Simulation summary

* Ru (ruthenium) in P63/mmc, Mo_Ru-H_i pair, 96 atoms in the defect-free supercell: RPBE on rescaled r²SCAN geometries (remark: not checked against measurements; only an order of magnitude, with no vibrational entropy) equilibrium log₁₀[c_pair/(c1 c2)] in dilute solution at 100 °C (c1 and c2 for unpaired atoms, all concentrations per host atom) 1.7, equilibrium log₁₀[c_pair/(c1 c2)] in dilute solution at 400 °C (c1 and c2 for unpaired atoms, all concentrations per host atom) 1.5